First-principles data

[hybrid DFT (HSE06)] In2AgAuPd (P3m1) (remark: without LO-TO splitting): highest zone-center phonon frequency = 186 cm-1